Computed values

Formula; Space group; Functional; Result
Y₈Si₇O₂₅(NO₃); Cm, no. 8; r2SCAN0; volume 13 Å³/atom
PbMg₁₁Zn₂₄O₃₆; Fmm2, no. 42; r2SCANh; computed band gap 2.1 eV